## NbCo2B (P21/c), wavelength: 920, thickness: 10
GGA-PBEsol results
average C_abs/V of a small sphere in water (λ = 400–700 nm): 9.3 μm² per μm³
average C_abs/V of a small sphere in water (λ = 700–1350 nm): 3.28 μm² per μm³
mean imaginary relative permittivity ε″ due to interband transitions in the 800–2500 nm range: 46.1